Pca2_1 Hf0.5Zr0.5O2 (001) slab in vacuum (2 cation layers), [001] polar axis, Hf and Zr on alternating atomic planes, H2O adsorbed on both surfaces at 2 per 26 Å² each by r2SCAN+rVV10 (remark: not checked against measurements; it may have no barrier to the lower form; only metastable) => average M–O_4c bond length on the positive polar face 2.23 Å, average Bader charge on O atoms bonded to 4 cations at the positively polarized surface -1.34 e, average cation–OH bond length for 2-fold coordinated OH on the positive polar surface 2.20 Å, mean net charge from Bader analysis of OH with 2 cation neighbours on the polarisation's positive face -0.70 e
SiO2(101) (α-cristobalite) with a surface hydroxyl density of 4.9 nm⁻² in the form of single silanols, etch step (*O)3SiF + HF(g) → (*O)2SiF2 + *OH (HF breaking the Si-O back bond, with a neighbouring group of the surface as the proton's relay), 1.63 nm² slab cell by transition-state theory on RPBE//r2SCAN+rVV10 (remark: r2SCAN+rVV10 missed its lab check on barriers) => lg(r/s⁻¹) per free surface site at 25 °C, starting from the gas at a pressure of 1 Torr -28.4, lg(r/s⁻¹) per free surface site at 250 °C, starting from the gas at a pressure of 1 Torr -15.6, lg(r/s⁻¹) per free surface site at 600 °C, starting from the gas at a pressure of 1 Torr -8.8, log10 of the rate constant (s⁻¹) from the adsorbed state at 25 °C -23.5, log10 of the rate constant (s⁻¹) from the adsorbed state at 250 °C -8.4, log10 of the rate constant (s⁻¹) from the adsorbed state at 600 °C -0.5
otherwise Cl-passivated Si(001)-2×1 surface with rebonded SB steps, reaction CH3* + H* → CH4(g) (recombinative desorption) at two neighbouring rebonded atoms at a step's foot (Ge-CH3 and Ge-H), in-plane supercell area 4.73 nm² by HSE06-D3(BJ)//r2SCAN+rVV10 (remark: r2SCAN+rVV10 missed its lab check on barriers; a state with two lone dangling bonds may have a lower, spin-polarized form) => E_act 2.48 eV, backward barrier from the adsorbed products 1.24 eV
an O vacancy in amorphous Ga2O3, 180-atom sample no. 2, Fermi level at the conduction band minimum, against ½O2 by DD-PBE0 (remark: a learned potential made the glass; not checked against measurements) => defect formation energy at the lowest-energy site, q = +2 4.54 eV, defect formation energy at the lowest-energy site, q = 0 2.86 eV
gaseous Mo(acac)2, name: bis(acetylacetonato)molybdenum by ωB97X-D3(BJ) => zero point energy (ZPE) 6.178 eV
the aqueous cleavage of the Si-C bond of Si(OH)3-CH2SiH3 (a cluster model of SiC or SiCO) by HF2⁻, 1 further explicit water, etchant at 1 mol/L, associative path by ωB97M-V/C-PCM//B3LYP-D4 (remark: this method missed its lab check; B3LYP-D4 and ωB97M-V disagree, so the saddle may be misplaced; with so few waters the separated reactants lie too high, so the etchant seems too reactive) => effective activation Gibbs energy at 25 °C (maximum rise above the lowest preceding minimum, reactants included) 136.9 kJ/mol, log10(k_Eyring/s⁻¹) per bond at 25 °C with 1 mol/L etchant -11.2
gas-phase reaction MoH2Cp2 + Si(OSiH3)3 → MoHCp2 + SiH(OSiH3)3, second reactant: a molecular model of an E′ centre, which is a threefold Si with an unpaired electron; surface modeled: silica by r2SCAN-D4//ωB97X-D3(BJ) (remark: not checked against measurements) => heat of reaction ΔH at 298 K -108.6 kJ/mol
4H-carborundum (P63mc), C-site P (PC), 4H, C(k) site, q = +1, defect concentration 1×10²⁰ cm⁻³, free-carrier scattering neglected by r2SCAN + T-matrix and Boltzmann transport (remark: this method missed its lab check on dopants that give free carriers; the defect's scattering is probably a little low) => κ_lat perpendicular to c at 300 K 304 W/(m K), c-axis lattice thermal conductivity κ_L at 300 K 266 W/(m K)